{"compound": "Bi2NbO8As", "space_group": "I-4, tetragonal", "method": "r2SCAN+rVV10", "volumetric mass density [g/cm^3]": 7.64, "energy relative to competing phases [meV/atom]": 4, "crystal binding energy relative to isolated atoms [eV atom⁻¹]": 5.07}
{"compound": "SnNaTeI", "space_group": "P4/nmm, tetragonal", "method": "r2SCAN+rVV10", "volumetric mass density [g/cm^3]": 5.05, "energy relative to competing phases [meV/atom]": 19, "crystal binding energy relative to isolated atoms [eV atom⁻¹]": 3.00}
{"compound": "ThGeTe", "space_group": "I4/mmm", "method": "r2SCAN+rVV10", "volumetric mass density [g/cm^3]": 8.83, "crystal binding energy relative to isolated atoms [eV atom⁻¹]": 5.48, "density of states at the Fermi energy [per eV per atom]": 0.20, "lab value": "ThGeTe (tetragonal): density = 8.97 g/cm³ (powder, X-ray density)"}
{"compound": "MgNaAs", "space_group": "P4/nmm, tetragonal", "method": "r2SCAN+rVV10", "volumetric mass density [g/cm^3]": 2.99, "energy relative to competing phases [meV/atom]": -96, "crystal binding energy relative to isolated atoms [eV atom⁻¹]": 2.79}